Simulation summary

Q: What does PBEsol on HSE06 geometries give for an As dangling bond (backed by one Al, one Ga and one In) with O in place of the As (charge 0; 0.7 Å into the In0.5Ga0.5As from the interface; nearest its centre are O at 0.0 Å, Al at 1.7 Å and Ga at 1.8 Å) in a stack of Al2O3/As-terminated In0.5Ga0.5As(001) (remark: atoms' shifts narrowly missed their lab check; one small model of the interface; the alloy is an ordered stand-in)?
A: The initial-state As 3d binding energy shift due to the defect, for a single atom 3.4 Å from the defect centre is -0.01 eV, the initial-state As 3d binding energy shift due to the defect, for a single atom 3.5 Å from the defect centre is -0.13 eV, the initial-state In 3d binding energy shift due to the defect, for a single atom 3.7 Å from the defect centre is 0.39 eV, the average initial-state As 3d BE shift due to the defect for 2 atoms 3.7 Å from its center is 0.00 eV, the initial-state Al 2p binding energy shift due to the defect, for a single atom 3.7 Å from the defect centre is -0.14 eV and the initial-state Al 2p binding energy shift due to the defect, for a single atom 3.8 Å from the defect centre is -0.03 eV.